1. ScRhNiCu [F-43m, No. 216]: GGA-PBEsol isotropically averaged Drude plasma energy 4.086 eV, orientationally averaged ρλ figure of merit 12.79 10⁻¹⁶ Ω m², Poisson's ratio (Hill) 0.383